HBr/In2O3(111) (bixbyite phase, coverage 5.1 nm⁻², clean starting surface) (1.78 nm² cell) was studied in r²SCAN+rVV10 (remark: a rebuilt layer, which a real surface needn't reach; from a provisional projection), where its ⟨ICOHP⟩ of Br–In bonds, added Br bound to 2 In equals -2.91 eV and its mean ICOBI per Br–In bond, added Br with 2 In neighbors equals 0.44.